First-principles data

the aqueous cleavage of the Si-N bond of Si(NH2)F2-NHSiH3 (a cluster model of silicon nitride) by HO2⁻ (keeping its O-O bond), 3 further explicit waters, etchant at 1 mol/L, associative path by ωB97M-V/SMD//B3LYP-D4 (remark: this method missed its lab check) => G(reactant complex) − G(separated reactants) at 25 °C 14.2 kJ mol⁻¹, activation free energy from the separated reactants to the first transition state (Si–O bond formation) at 25 °C 31.2 kJ mol⁻¹, ΔG(INT1, adduct) at 25 °C relative to separated reactants -25.0 kJ mol⁻¹, TS2 free energy referenced to the free reactants (H-transfer step, T = 25 °C) -3.8 kJ mol⁻¹, free energy of intermediate 2 (an adduct) with respect to the isolated reactants at 25 °C -12.9 kJ mol⁻¹, relative Gibbs energy of transition state 3 (Si-O formation and 2 H transfers, separated reactants = 0, 25 °C) 11.4 kJ mol⁻¹
water attack on the Si-O bond of Si(OH)F2-OH, assisted by H3PO4, in aqueous solution, 3 further explicit waters, etchant at 1 mol/L, associative path by ωB97M-V/C-PCM//B3LYP-D4 (remark: this method missed its lab check; a structure keeps a stray imaginary mode) => G(reactant complex) − G(separated reactants) at 25 °C 10.3 kJ mol⁻¹, free energy of intermediate 2 (an adduct) with respect to the isolated reactants at 25 °C 45.2 kJ mol⁻¹
Sc–O bond cleavage in ScF2(H2O)-OSc(OH)2(H2O) (a cluster model of Sc2O3) by HF2⁻ in aqueous solution, 3 further explicit waters, etchant at 1 mol/L, a path on which the metal first binds the new group by r2SCAN-D4/SMD//B3LYP-D4 (remark: this method missed its lab check; includes the metal's uptake of water; the metal may hold too few waters; forms with a further bridge, which can be much lower, were left out) => G(reactant complex) − G(separated reactants) at 25 °C -96.8 kJ mol⁻¹, activation free energy from the separated reactants to the first transition state (Sc–F bond formation) at 25 °C -68.5 kJ mol⁻¹, G_rel of the 1st intermediate (intact bond, new metal-bound group other than H2O, T = 25 °C, referenced to separated reactants) -125.6 kJ mol⁻¹, ΔG_TS2 relative to the free reactants (Sc-F bond forming, T = 25 °C) -100.2 kJ mol⁻¹, free energy of intermediate 2, with the bond unbroken and a new non-aqua ligand on the metal centre, relative to the isolated reactants at 25 °C -141.1 kJ mol⁻¹, Gibbs free energy of TS3 (2 H transfers) relative to the separated reactants at 25 °C -115.2 kJ mol⁻¹
reaction of the NH2O⁻ ion with Si(GeH3)3-H (a cluster model of SiGe) in water that breaks the Si-H bond, 3 further explicit waters, etchant at 1 mol/L, associative path by LC-ωPBE-D3(BJ)/SMD//B3LYP-D4 (remark: this method missed its lab check) => G(reactant complex) − G(separated reactants) at 25 °C 28.1 kJ mol⁻¹, ΔGIM relative to the sum of the isolated reactants (adduct intermediate, T = 25 °C) 16.4 kJ mol⁻¹, G(TS2) − G(separated reactants) for the Si–H bond-breaking and H-transfer step at 25 °C 77.4 kJ mol⁻¹, ΔGPC relative to isolated reactants (T = 25 °C) -24.5 kJ mol⁻¹